Relaxed structures from a DFT study of interstitial H near the interface of ZrO2/SiO2 on Si(001)

They can include metastable forms and reference structures, such as a clean host or a free molecule. Learned potentials proposed many of the starting structures, and made any amorphous part.

A periodic cell (H5O130Si122Zr33, charge +1), relaxed in r2SCAN:
290
Lattice="10.8885 0 0 0 10.8885 0 1.0815 -0.3679 38.1182" pbc="T T T"
O 2.842 2.753 0.164
O 8.294 8.118 0.199
Si 4.019 3.879 0.334
Si 9.43 9.282 0.3
Si 1.963 7.053 0.431
Si 4.062 9.388 0.439
Si 1.571 1.774 0.474
Si 7.16 6.998 0.53
Si 7.485 1.804 0.567
Si 9.154 3.59 0.63
Si 2.796 0.063 1.635
Si 0.209 8.163 1.583
Si 8.452 0.036 1.737
Si 5.657 2.784 1.674
Si 8.273 5.399 1.813
Si 3.004 5.476 1.766
Si 5.6 8.219 1.778
Si 0.071 2.792 1.901
Si 4.247 1.386 2.999
Si 9.75 6.803 3.026
Si 1.504 9.546 3.03
Si 1.535 4.176 3.117
Si 7.007 9.591 3.078
Si 9.755 1.306 3.223
Si 6.905 4.11 3.183
Si 4.32 6.82 3.165
Si 5.603 0.042 4.415
Si 2.906 2.745 4.405
Si 2.887 8.204 4.419
Si 8.376 8.178 4.398
Si 0.23 -0.04 4.523
Si 8.325 2.718 4.471
Si 0.185 5.508 4.476
Si 5.623 5.474 4.561
Si 1.585 1.38 5.819
Si 6.958 1.375 5.813
Si 4.229 4.088 5.831
Si 9.71 4.1 5.807
Si 7.035 6.843 5.834
Si 1.544 6.859 5.815
Si 9.711 9.506 5.825
Si 4.263 9.553 5.795
Si 8.339 0.005 7.143
Si 2.929 0.025 7.192
Si 5.615 2.739 7.171
Si 11.082 2.736 7.162
Si 2.888 5.48 7.162
Si 8.371 5.458 7.195
Si 5.64 8.197 7.167
Si 11.071 8.17 7.196
Si 9.697 1.366 8.506
Si 1.544 4.121 8.521
Si 6.98 4.089 8.53
Si 4.274 6.813 8.522
Si 1.551 9.535 8.533
Si 7.009 9.551 8.533
Si 4.296 1.384 8.556
Si 9.726 6.813 8.569
Si 5.676 0.027 9.9
Si 11.037 -0.015 9.862
Si 8.329 2.711 9.883
Si 2.937 2.789 9.867
Si 11.082 5.447 9.916
Si 5.63 5.451 9.894
Si 2.932 8.182 9.889
Si 8.35 8.183 9.909
Si 1.546 1.384 11.104
Si 9.669 4.086 11.227
Si 4.34 9.533 11.23
Si 7.012 1.359 11.319
Si 4.301 4.105 11.304
Si 1.569 6.821 11.253
Si 6.975 6.819 11.254
Si 9.688 9.539 11.301
Si 2.954 0.086 12.428
Si 11.045 2.657 12.466
Si 2.95 5.511 12.639
Si 8.328 5.465 12.606
Si 11.092 8.175 12.613
Si 8.314 -0.038 12.733
Si 5.663 2.728 12.689
Si 5.669 8.179 12.669
Si 1.515 4.037 13.747
Si 1.66 9.605 13.773
Si 4.268 1.305 13.96
Si 9.776 1.322 13.963
Si 9.719 6.815 13.973
Si 7.008 4.117 14.056
Si 4.248 6.903 14.083
Si 6.99 9.481 14.197
Si 2.613 2.506 15.092
Si 10.927 5.181 15.109
Si 0.552 0.179 15.194
Si 8.721 2.97 15.22
Si 3.273 8.758 15.238
Si 5.849 5.75 15.348
Si 5.078 10.395 15.276
Si 8.225 7.842 15.504
O 1.558 1.385 15.658
O 9.835 4.083 15.731
O 7.045 6.761 15.819
H 0.829 5.811 16.191
O 3.064 3.323 16.43
O 8.156 2.198 16.551
O 11.189 10.228 16.592
H 5.34 -0.06 16.68
O 2.477 8.611 16.701
O 5.131 5.359 16.764
O 8.891 8.093 17.002
Si 1.277 9.328 17.541
Si 2.584 3.37 17.969
O 6.464 3.504 18.019
O 10.014 5.901 18.024
Si 7.867 2.697 18.056
O 1.062 3.967 18.088
Si 5.303 4.618 18.173
Si 9.782 7.494 18.224
O 11.223 8.223 18.256
O 2.649 1.882 18.578
O 9.225 3.46 18.554
O 3.813 4.184 18.681
Si 10.501 4.484 18.653
O 1.972 10.223 18.701
O 7.529 1.456 19.013
O 5.913 5.564 19.349
Si 2.066 0.724 19.513
O 9.033 7.724 19.682
O 0.575 1.211 19.953
O 6.668 10.065 20.038
O 10.75 4.725 20.234
Si 7.569 0.517 20.305
O 9.147 0.17 20.542
O 2.97 0.541 20.846
Si 6.377 5.169 20.845
Si 10.415 0.961 21.128
O 7.835 4.541 21.124
Si 9.241 7.966 21.271
Zr 5.994 8.785 21.358
O 5.326 4.106 21.515
O 6.357 6.624 21.583
O 7.104 1.202 21.69
O 10.42 8.917 21.659
Zr 9.736 4.4 21.825
O 3.297 5.708 21.772
O 10.04 2.347 21.947
O 4.144 8.207 21.972
O 9.386 6.557 22.136
O 7.882 8.536 22.075
O 2.881 3.106 22.211
Si 3.938 4.312 22.28
O 1.565 7.609 22.307
O 11.097 0.239 22.424
Si 3.052 7.13 22.483
O 5.341 10.304 22.625
Zr 3.211 0.981 22.742
O 11.323 4.716 23.175
Zr 0.731 9.198 23.221
Zr 7.609 6.586 23.364
O 2.63 9.952 23.408
Zr 6.612 0.84 23.586
O 4.898 1.923 23.666
O 1.682 1.725 23.84
O 3.911 4.509 23.947
O 8.893 4.819 23.992
O 6.499 4.988 23.989
Zr 10.471 1.484 24.058
O 8.453 1.952 24.11
O 3.394 7.135 24.138
O 5.926 7.591 24.125
Zr 1.887 3.754 24.218
Zr 4.493 9.174 24.236
Zr 10.505 5.992 24.7
O 8.789 7.401 24.818
O 11.485 7.846 24.82
O 6.398 10.113 24.904
O 10.627 10.56 24.908
Zr 7.576 3.591 25.146
Zr 5.048 5.931 25.111
O 3.923 0.228 25.304
O 11.029 2.993 25.364
O 1.43 5.44 25.465
O 6.597 1.68 25.64
Zr 4.551 2.243 25.817
O 2.714 3.006 26.015
O 5.647 4.037 26.137
Zr 2.144 7.268 26.147
O 3.696 8.673 26.087
O 6.696 6.41 26.531
O 9.908 5.954 26.637
O 3.768 5.984 26.656
Zr 6.814 -0.155 26.826
Zr 8.494 7.448 26.83
O 8.532 9.627 26.846
O 8.044 3.78 27.05
Zr 10.55 10.314 26.975
O 1.581 0.693 27.104
O 1.404 9.107 27.104
Zr 3.233 10.4 27.1
O 9.957 1.363 27.227
Zr 0.997 2.626 27.274
O 4.677 1.129 27.569
O 5.681 9.417 27.75
Zr 6.555 4.972 28.049
O 10.143 7.921 28.095
O 1.821 6.735 28.18
O 10.455 3.888 28.333
O 7.24 1.179 28.359
Zr 8.908 2.492 28.549
O 2.287 3.684 28.485
Zr 3.38 5.398 28.645
O 8.191 6.147 28.645
O 4.921 3.812 28.7
Zr 10.137 5.853 28.884
O 5.188 6.47 28.997
O 3.147 9.498 29.083
O 10.668 10.27 29.097
Zr 0.98 8.497 29.151
Zr 5.587 1.98 29.38
Zr 5.434 8.416 29.487
O 0.878 1.859 29.58
O 7.318 3.504 29.572
O 3.664 1.49 30.077
O 5.51 -0.132 30.285
O 11.14 7.008 30.308
Zr 2.309 2.981 30.432
O 7.176 8.347 30.355
O 9.242 1.867 30.458
O 2.817 5.149 30.533
Zr 10.849 0.508 30.783
O 9.589 4.696 30.905
Zr 3.382 10.421 30.863
H 6.165 -0.28 30.998
O 1.209 9.451 31.043
O 4.422 8.657 31.24
O 5.826 2.582 31.456
Zr 7.923 3.311 31.591
O 1.902 0.959 31.893
O 1.042 3.756 31.923
Si 7.654 8.486 31.901
O 9.17 8.034 32.092
Si 10.564 4.585 32.182
O 7.072 5.007 32.243
O 3.509 3.461 32.258
Zr 11.167 7.979 32.33
O 7.393 10.05 32.312
O 9.849 0.051 32.486
O 2.41 7.297 32.497
Si 4.82 2.67 32.736
Zr 2.514 5.257 32.676
O 7.816 1.745 32.791
O 11.183 5.93 32.821
O 6.582 7.652 32.854
O 3.111 9.928 33.034
Si 8.356 0.262 33.082
O 4.219 1.193 33.119
O 4.743 6.05 33.167
Si 2.698 0.585 33.297
O 9.722 3.686 33.275
Si 6.394 6.034 33.259
Zr 4.042 8.045 33.285
O 5.419 3.379 34.071
O 11.11 8.757 34.137
O 1.85 0.872 34.59
O 2.405 5.253 34.628
O 8.124 0.054 34.687
O 7.143 5.911 34.693
Si 9.93 3.486 34.942
O 3.355 7.65 35.102
O 11.468 2.985 35.291
O 8.766 2.484 35.394
O 9.194 7.503 35.424
O 3.446 2.622 35.542
O 9.544 4.936 35.521
Si 5.081 2.855 35.602
Si 10.685 8.167 35.583
Si 7.758 1.246 35.736
O 6.152 1.608 35.717
Si 1.908 2.063 35.703
Si 8.415 6.106 35.694
Si 2.371 6.474 35.695
O 11.745 6.994 35.914
O 5.423 3.847 36.844
O 10.766 9.247 36.813
O 1.815 1.358 37.149
O 2.777 5.886 37.145
O 8.137 0.787 37.225
O 7.78 6.052 37.181
H 5.787 9.581 37.336
H 10.725 3.647 37.421
O 4.07 7.872 38.081

A periodic cell (H5O130Si122Zr33, charge +1), relaxed in r2SCAN:
290
Lattice="10.8885 0 0 0 10.8885 0 1.0815 -0.3679 38.1182" pbc="T T T"
O 2.858 2.723 0.14
O 8.314 8.107 0.196
Si 4.038 3.845 0.318
Si 9.454 9.266 0.291
Si 1.595 1.732 0.445
Si 1.997 7.047 0.41
Si 4.095 9.38 0.439
Si 7.196 6.971 0.526
Si 7.511 1.811 0.64
Si 9.179 3.583 0.643
Si 2.825 0.049 1.638
Si 0.237 8.15 1.572
Si 5.668 2.786 1.704
Si 3.03 5.461 1.744
Si 8.484 0.016 1.75
Si 8.306 5.391 1.829
Si 5.629 8.197 1.766
Si 0.106 2.768 1.878
Si 4.263 1.375 3.011
Si 9.781 6.799 3.03
Si 1.526 9.534 3.028
Si 1.561 4.16 3.1
Si 7.029 9.572 3.078
Si 9.787 1.298 3.223
Si 6.926 4.114 3.198
Si 4.341 6.805 3.155
Si 5.627 0.028 4.416
Si 2.925 2.741 4.409
Si 2.91 8.192 4.413
Si 8.4 8.17 4.402
Si 8.35 2.71 4.47
Si 0.214 5.494 4.469
Si 0.257 10.841 4.525
Si 5.642 5.476 4.569
Si 1.604 1.377 5.823
Si 6.98 1.368 5.812
Si 4.248 4.085 5.833
Si 9.733 4.096 5.806
Si 7.056 6.843 5.84
Si 1.567 6.85 5.813
Si 4.282 9.545 5.795
Si 9.732 9.504 5.826
Si 8.36 0.003 7.146
Si 2.95 0.022 7.192
Si 0.212 2.734 7.165
Si 5.635 2.735 7.169
Si 2.908 5.477 7.166
Si 8.392 5.455 7.195
Si 0.203 8.165 7.194
Si 5.659 8.197 7.172
Si 9.714 1.367 8.509
Si 1.56 4.122 8.525
Si 6.997 4.088 8.53
Si 4.292 6.814 8.526
Si 1.567 9.534 8.532
Si 7.025 9.554 8.537
Si 4.313 1.385 8.556
Si 9.742 6.814 8.57
Si 5.693 0.032 9.903
Si 11.054 -0.014 9.863
Si 8.345 2.714 9.886
Si 2.953 2.791 9.869
Si 5.647 5.452 9.895
Si 11.096 5.45 9.919
Si 2.948 8.186 9.89
Si 8.366 8.185 9.911
Si 1.559 1.388 11.108
Si 9.681 4.092 11.23
Si 4.351 9.543 11.231
Si 7.025 1.366 11.323
Si 4.316 4.11 11.307
Si 1.582 6.828 11.254
Si 6.988 6.824 11.257
Si 9.703 9.545 11.303
Si 2.966 0.094 12.436
Si 11.057 2.664 12.468
Si 2.962 5.52 12.639
Si 8.339 5.471 12.612
Si 11.107 8.182 12.616
Si 8.327 -0.03 12.735
Si 5.676 2.736 12.695
Si 5.678 8.189 12.666
Si 1.526 4.047 13.747
Si 1.667 9.617 13.781
Si 4.278 1.317 13.969
Si 9.783 1.335 13.967
Si 9.731 6.826 13.973
Si 7.013 4.13 14.065
Si 4.252 6.923 14.081
Si 6.996 9.491 14.193
Si 2.622 2.523 15.1
Si 10.939 5.193 15.111
Si 0.558 0.195 15.2
Si 8.73 2.984 15.227
Si 5.85 5.774 15.347
Si 3.275 8.774 15.253
Si 5.087 10.405 15.282
Si 8.234 7.858 15.498
O 1.568 1.399 15.661
O 9.847 4.096 15.73
O 7.056 6.773 15.813
H 0.843 5.821 16.192
O 3.062 3.345 16.436
O 8.171 2.216 16.562
O 11.192 10.251 16.599
H 5.36 -0.051 16.684
O 2.478 8.636 16.718
O 5.109 5.416 16.759
O 8.898 8.12 16.992
Si 1.278 9.358 17.558
Si 2.591 3.399 17.979
O 6.48 3.581 17.972
O 10.02 5.933 18.021
Si 7.864 2.746 18.055
O 1.068 3.995 18.107
Si 5.303 4.671 18.165
Si 9.776 7.524 18.226
O 11.216 8.26 18.274
O 2.669 1.913 18.593
O 9.23 3.493 18.559
O 3.82 4.221 18.679
Si 10.505 4.519 18.664
O 1.972 10.26 18.714
O 7.473 1.53 19.022
O 5.912 5.614 19.343
Si 2.064 0.763 19.527
O 8.998 7.753 19.668
O 0.566 1.27 19.926
O 6.649 10.118 20.026
O 10.742 4.78 20.242
Si 7.541 0.575 20.3
O 9.126 0.251 20.508
Si 6.366 5.217 20.844
O 2.944 0.581 20.876
Si 10.399 1.031 21.097
O 7.823 4.586 21.121
Si 9.194 8.016 21.258
Zr 5.967 8.827 21.336
O 5.299 4.157 21.492
O 6.337 6.673 21.58
O 10.372 8.977 21.619
O 7.08 1.239 21.697
O 3.266 5.762 21.746
Zr 9.725 4.481 21.838
O 10.03 2.416 21.928
O 4.124 8.246 21.995
O 9.336 6.619 22.135
O 7.843 8.599 22.069
O 2.856 3.152 22.198
Si 3.907 4.364 22.249
O 1.53 7.664 22.252
O 11.075 0.297 22.386
Si 3.006 7.176 22.468
O 5.345 10.32 22.63
Zr 3.158 1.028 22.783
O 11.298 4.823 23.197
Zr 0.679 9.234 23.185
Zr 7.573 6.636 23.382
O 2.575 9.97 23.367
Zr 6.589 0.873 23.588
O 4.889 1.965 23.664
O 1.624 1.815 23.818
O 3.871 4.576 23.913
O 6.466 5.01 23.943
Zr 10.437 1.551 24.012
O 8.858 4.882 24.007
O 8.419 2.017 24.084
O 3.329 7.188 24.139
O 5.878 7.618 24.142
Zr 1.857 3.836 24.207
Zr 4.434 9.203 24.208
Zr 10.428 6.041 24.791
O 11.455 7.856 24.779
O 10.637 10.623 24.83
O 8.713 7.473 24.856
O 6.253 10.154 24.953
Zr 7.537 3.633 25.144
Zr 5.021 5.938 25.09
O 3.736 0.313 25.197
O 10.986 3.094 25.325
O 1.374 5.478 25.548
O 6.591 1.69 25.632
Zr 4.538 2.219 25.801
O 2.713 3.039 25.981
O 5.598 4.024 26.085
Zr 2.132 7.316 26.123
O 3.723 8.751 26.134
O 6.695 6.293 26.456
O 3.751 6.021 26.646
O 8.597 9.786 26.614
O 9.777 6.014 26.686
Zr 6.805 -0.203 26.837
Zr 8.295 7.611 26.859
Zr 10.525 10.412 26.894
O 1.481 0.796 27.007
O 1.303 9.142 27.009
Zr 3.05 10.468 27.022
O 9.933 1.47 27.147
O 8 3.747 27.072
Zr 0.945 2.747 27.211
O 4.73 0.911 27.481
O 6.468 8.868 27.698
Zr 6.502 4.938 28.023
O 9.994 7.992 28.1
O 1.843 6.848 28.183
O 7.279 1.149 28.327
O 10.408 3.938 28.332
O 2.266 3.752 28.438
Zr 8.918 2.485 28.539
Zr 3.349 5.481 28.642
O 4.92 3.685 28.654
O 8.046 6.198 28.681
Zr 9.992 5.906 28.837
O 5.201 6.415 29.005
O 2.834 9.653 29.017
O 10.622 10.363 29.032
Zr 0.849 8.54 29.129
Zr 5.593 1.857 29.347
O 0.852 1.894 29.544
Zr 5.77 8.352 29.545
O 7.324 3.499 29.603
O 5.418 10.531 29.875
O 3.708 1.513 30.039
O 11.039 6.989 30.268
Zr 2.33 2.982 30.353
O 9.215 1.855 30.493
O 2.801 5.133 30.523
O 7.392 8.225 30.553
Zr 3.579 10.361 30.703
Zr 10.898 0.502 30.761
O 9.563 4.648 30.939
O 4.439 8.497 31.103
O 0.96 9.394 31.058
O 5.897 2.411 31.502
Zr 7.967 3.328 31.521
O 1.953 0.886 31.792
O 1.059 3.653 31.893
Si 7.724 8.344 32.124
O 3.553 3.432 32.184
Si 10.592 4.487 32.173
O 7.047 4.935 32.26
Zr 11.185 7.888 32.334
O 9.18 7.785 32.385
H 6.874 1.308 32.487
O 2.411 7.228 32.453
O 9.967 0.119 32.571
O 7.537 9.892 32.567
Si 4.81 2.622 32.717
Zr 2.525 5.194 32.669
O 7.757 1.543 32.827
O 11.232 5.815 32.811
O 3.185 9.856 32.911
O 6.511 7.569 32.952
O 4.233 1.147 33.097
Si 8.527 0.095 33.231
Si 2.721 0.493 33.191
O 4.72 5.938 33.173
Zr 4.068 7.982 33.194
O 9.734 3.569 33.256
Si 6.361 5.929 33.312
O 5.441 3.313 34.049
O 11.15 8.731 34.132
O 1.896 0.789 34.508
O 2.416 5.202 34.626
O 7.178 5.808 34.709
O 8.299 0.023 34.828
Si 9.971 3.429 34.932
O 3.389 7.61 35.028
O 11.494 2.884 35.266
O 8.762 2.485 35.402
O 9.228 7.46 35.43
O 3.477 2.539 35.51
O 9.619 4.902 35.473
Si 5.106 2.781 35.583
Si 10.721 8.138 35.573
O 6.193 1.538 35.68
Si 1.944 1.955 35.65
Si 8.469 6.049 35.687
Si 2.411 6.448 35.664
Si 7.803 1.233 35.804
O 11.789 6.974 35.909
O 5.458 3.776 36.818
O 10.787 9.222 36.802
O 1.859 1.265 37.107
O 2.837 5.883 37.119
O 7.853 5.982 37.18
O 8.138 0.812 37.3
H 5.821 9.582 37.34
H 10.712 3.615 37.411
O 4.097 7.875 38.069

A periodic cell (H5O130Si122Zr33, charge -1), relaxed in r2SCAN:
290
Lattice="10.8885 0 0 0 10.8885 0 1.0815 -0.3679 38.1182" pbc="T T T"
O 2.968 8.232 -0.002
O 8.277 8.11 0.235
O 2.779 2.684 0.311
Si 9.426 9.262 0.287
Si 3.957 3.811 0.424
Si 1.958 7.01 0.395
Si 1.512 1.672 0.481
Si 7.152 6.965 0.484
Si 4.046 9.37 0.465
Si 7.426 1.8 0.56
Si 9.12 3.557 0.638
Si 0.192 8.115 1.566
Si 2.766 0.015 1.677
Si 8.41 0.013 1.71
Si 5.622 2.744 1.736
Si 2.951 5.444 1.794
Si 8.238 5.369 1.81
Si 5.583 8.167 1.766
Si 10.914 2.733 1.899
Si 4.214 1.338 3.037
Si 9.723 6.769 3.019
Si 1.47 9.489 3.043
Si 1.484 4.128 3.121
Si 6.981 9.554 3.065
Si 9.7 1.268 3.225
Si 6.877 4.089 3.204
Si 4.287 6.789 3.169
Si 5.578 -0.009 4.428
Si 2.867 2.713 4.419
Si 8.349 8.147 4.393
Si 2.859 8.165 4.435
Si 8.291 2.687 4.486
Si 0.143 5.466 4.48
Si 0.188 10.81 4.519
Si 5.588 5.449 4.574
Si 1.543 1.343 5.822
Si 6.924 1.338 5.822
Si 4.194 4.057 5.84
Si 9.675 4.067 5.822
Si 1.51 6.816 5.82
Si 7.005 6.818 5.838
Si 4.232 9.515 5.811
Si 9.677 9.472 5.831
Si 2.895 -0.005 7.197
Si 8.309 -0.027 7.152
Si 5.581 2.706 7.178
Si 11.05 2.703 7.173
Si 2.855 5.446 7.175
Si 8.336 5.429 7.203
Si 11.04 8.135 7.2
Si 5.611 8.165 7.181
Si 9.665 1.335 8.516
Si 1.511 4.088 8.534
Si 6.946 4.059 8.537
Si 4.243 6.782 8.532
Si 1.518 9.503 8.538
Si 6.977 9.523 8.546
Si 4.26 1.356 8.564
Si 9.693 6.783 8.577
Si 5.644 0.003 9.909
Si 11.008 -0.044 9.87
Si 8.298 2.684 9.891
Si 2.906 2.761 9.88
Si 5.598 5.421 9.904
Si 11.048 5.419 9.927
Si 2.902 8.156 9.895
Si 8.319 8.154 9.92
Si 1.515 1.356 11.116
Si 9.636 4.058 11.239
Si 4.307 9.51 11.238
Si 6.98 1.336 11.329
Si 4.271 4.08 11.317
Si 1.539 6.797 11.259
Si 6.943 6.79 11.265
Si 9.659 9.514 11.309
Si 2.922 0.062 12.443
Si 11.018 2.632 12.478
Si 8.293 5.435 12.621
Si 2.921 5.492 12.647
Si 11.066 8.153 12.62
Si 8.285 -0.06 12.739
Si 5.634 2.706 12.704
Si 5.637 8.159 12.674
Si 1.49 4.017 13.755
Si 1.627 9.585 13.789
Si 4.237 1.285 13.973
Si 9.744 1.3 13.974
Si 9.692 6.791 13.972
Si 6.97 4.095 14.082
Si 4.214 6.892 14.09
Si 6.961 9.459 14.199
Si 2.589 2.496 15.112
Si 10.902 5.164 15.115
Si 0.52 0.162 15.212
Si 8.691 2.945 15.237
Si 3.239 8.745 15.26
Si 5.053 10.375 15.285
Si 5.808 5.744 15.364
Si 8.206 7.824 15.503
O 1.526 1.373 15.652
O 9.808 4.065 15.712
O 7.022 6.745 15.805
H 0.811 5.797 16.188
O 3.038 3.309 16.443
O 8.153 2.168 16.568
O 11.167 10.223 16.608
H 5.324 -0.079 16.685
O 2.451 8.616 16.72
O 5.067 5.404 16.772
O 8.884 8.082 16.98
Si 1.256 9.336 17.58
O 6.474 3.573 17.916
Si 2.572 3.36 17.997
O 10.004 5.897 18.005
Si 7.845 2.721 18.063
O 1.052 3.968 18.095
Si 5.293 4.647 18.178
Si 9.755 7.486 18.231
O 11.197 8.22 18.259
O 9.222 3.461 18.535
O 2.646 1.871 18.592
O 3.811 4.179 18.679
Si 10.491 4.492 18.682
O 1.956 10.236 18.72
O 7.418 1.521 19.024
O 5.915 5.581 19.34
Si 2.064 0.73 19.568
O 8.97 7.729 19.649
O 0.571 1.233 19.961
O 6.645 10.09 20.011
O 10.741 4.762 20.241
Si 7.528 0.548 20.3
O 9.123 0.249 20.451
Si 6.4 5.203 20.849
O 2.962 0.546 20.887
Si 10.374 1.011 21.117
O 7.85 4.547 21.072
Si 9.208 8.003 21.243
Zr 5.984 8.815 21.366
O 5.328 4.148 21.491
O 10.425 8.936 21.533
O 6.396 6.669 21.554
O 7.094 1.208 21.696
O 3.289 5.732 21.726
O 10.029 2.41 21.914
Zr 9.736 4.458 21.873
O 4.131 8.216 21.903
O 9.338 6.603 22.104
O 7.886 8.615 22.07
O 2.902 3.122 22.195
O 1.546 7.628 22.221
Si 3.937 4.346 22.259
O 10.982 0.25 22.414
Si 3.027 7.156 22.436
O 5.341 10.315 22.626
Zr 3.199 1.005 22.821
O 11.324 4.8 23.184
Zr 0.684 9.193 23.167
O 2.567 9.927 23.32
Zr 7.611 6.651 23.401
Zr 6.618 0.85 23.609
O 4.933 1.967 23.651
O 1.623 1.785 23.774
O 3.891 4.573 23.911
O 6.493 5.023 23.909
O 8.885 4.868 23.982
Zr 10.452 1.511 24.072
O 8.444 1.986 24.069
O 3.364 7.189 24.099
O 5.902 7.635 24.092
Zr 1.875 3.81 24.212
Zr 4.433 9.2 24.205
O 11.479 7.815 24.745
Zr 10.449 6.003 24.823
O 8.759 7.459 24.856
O 6.256 10.146 24.949
O 10.684 10.585 24.853
O 3.725 0.302 25.1
Zr 7.54 3.619 25.134
Zr 5.06 5.939 25.086
O 11.024 3.082 25.328
O 1.417 5.457 25.53
O 6.62 1.682 25.614
Zr 4.568 2.204 25.788
O 2.74 3.007 25.962
O 5.609 4.01 26.043
Zr 2.152 7.303 26.112
O 3.751 8.742 26.108
O 6.737 6.27 26.423
O 3.777 6.031 26.618
O 8.615 9.784 26.59
O 9.832 6.004 26.704
Zr 6.807 -0.235 26.859
Zr 8.332 7.607 26.886
Zr 10.53 10.396 26.933
O 1.513 0.784 27.01
O 8.038 3.759 27.016
O 1.322 9.127 26.969
Zr 3.066 10.458 27.003
O 9.972 1.459 27.148
Zr 0.982 2.737 27.257
O 4.761 0.847 27.385
O 6.531 8.812 27.679
Zr 6.548 4.916 28.039
O 1.857 6.831 28.146
O 10.024 8.012 28.084
O 7.321 1.13 28.284
O 10.445 3.938 28.306
O 2.321 3.75 28.429
Zr 8.944 2.487 28.567
O 4.939 3.702 28.621
Zr 3.399 5.478 28.626
O 8.092 6.21 28.671
Zr 10.029 5.891 28.884
O 2.896 9.596 28.94
O 5.243 6.409 28.977
O 10.7 10.35 29.048
Zr 0.924 8.544 29.109
Zr 5.636 1.832 29.334
O 7.378 3.515 29.53
O 0.941 1.922 29.553
Zr 5.802 8.358 29.554
O 5.416 10.478 29.766
O 3.706 1.456 29.895
O 11.065 7.052 30.264
O 9.293 1.786 30.418
Zr 2.441 2.994 30.369
O 2.764 5.218 30.482
O 7.43 8.246 30.549
Zr 3.572 10.358 30.661
Zr 10.959 0.534 30.771
O 9.696 4.593 30.916
O 1.184 9.422 31.029
O 4.462 8.507 31.094
O 5.915 2.28 31.274
Zr 7.861 3.3 31.598
O 2.11 0.974 31.802
O 3.87 3.584 31.984
O 1.22 3.666 31.964
O 7.174 5.195 32.061
Si 7.798 8.487 32.103
Si 10.716 4.505 32.162
Zr 11.266 7.934 32.313
O 9.262 7.932 32.369
O 7.58 10.043 32.447
O 10.053 0.026 32.526
O 2.51 7.296 32.489
Zr 2.723 5.235 32.635
O 11.342 5.882 32.722
O 8.107 1.751 32.795
Si 5.115 2.821 32.752
O 3.421 10.017 32.921
O 6.614 7.726 33
Si 8.562 0.267 33.118
H 6.557 3.224 33.075
O 4.833 6.076 33.097
Si 2.93 0.66 33.2
O 4.372 1.404 33.22
Si 6.485 6.06 33.208
Zr 4.145 8.081 33.209
O 9.887 3.695 33.331
O 4.971 3.696 34.248
O 11.265 8.735 34.151
O 2.004 0.837 34.495
O 2.424 5.254 34.592
O 7.293 5.822 34.613
O 8.268 0.135 34.739
Si 10.036 3.488 34.963
O 3.456 7.639 35.059
O 11.511 2.865 35.377
O 9.288 7.494 35.433
O 8.81 2.581 35.467
O 6.192 1.774 35.561
Si 4.998 2.931 35.648
O 9.704 4.952 35.57
Si 8.526 6.08 35.647
Si 2.457 6.475 35.641
Si 10.784 8.16 35.567
Si 7.774 1.352 35.692
Si 1.931 1.907 35.717
O 3.424 2.513 35.808
O 11.855 7.024 35.987
O 10.783 9.236 36.823
O 5.39 3.803 36.981
O 2.869 5.858 37.102
O 7.828 6.038 37.124
O 8.006 0.873 37.223
O 1.784 1.146 37.161
H 5.768 9.589 37.376
H 10.726 3.624 37.451
